Simulation summary

YZnPS, neutral antisite phosphorus on the sulfur sublattice (PS) in a sheet, 32-site supercell, all Δμ = 0 relative to the elemental phases by HSE06 hybrid DFT (remark: doubtful: it includes the strain energy of another functional's geometry) -> formation energy E_f 3.37 eV
HfTiS2Se2 (space group C2/m) by r2SCAN+D3(BJ) -> cell parameter a 6.206 angstrom, b 3.586 angstrom, c lattice constant 11.84 angstrom, mass density 5.650 g/cm³, ⟨dNN⟩ 2.545 angstrom, average bond length from Hf to its 6 closest atoms 2.629 angstrom
Ti2RuNiGe2 (space group Pmn21), (100) surface, 3.8 Å film by PET-OMat-S (machine-learned potential) -> γ_surf 1.73 J m-2
PbCd3S4 (space group Pm), neutral antisite cadmium on the lead sublattice (CdPb), 32-site supercell, all Δμ = 0 relative to the elemental phases by BEEF-vdW (remark: doubtful: it includes the strain energy of another functional's geometry) -> formation energy E_f -0.77 eV